Computed values

1. rhombohedral Cl₂Lu₂Pb (R-3m, no. 166), two-dimensional crystal, number of layers: 3: r2SCAN+rVV10 workfunction 3.36 eV
2. monoclinic Cu₅Mg (C2/m, no. 12), (100) slab, d_slab = 11.6 Å: HSE workfunction 4.15 eV
3. tetragonal Mo₂Ta (P4/mmm, no. 123), (110) slab, d_slab = 9.0 Å: DFT-LDA workfunction 4.77 eV
4. orthorhombic Mo₅TiV₆ (Cmmm, no. 65), (010) slab, d_slab = 12.9 Å: HSEsol workfunction 4.88 eV